crystal	case	functional	remark	mean energy of the Cu d level in the valence band (above the valence band edge) [eV]	bottom of the Cu d level in the valence band (above the valence band edge) [eV]	top of the Cu d level in the valence band (above the valence band edge) [eV]	filling of the Cu d level in the valence band [%]	share on Cu of the Cu d level in the valence band [%]
CdTe:Cu (F-43m, N_Cu = 9.0×10²⁰ cm⁻³, 6.25% of Cd sites)	periodic doping, neutral charge state, lattice vectors held at pristine r2SCAN+rVV10 values, SOC off	LAK on r2SCAN geometries	not checked against measurements	-0.45	-0.71	-0.19	99	34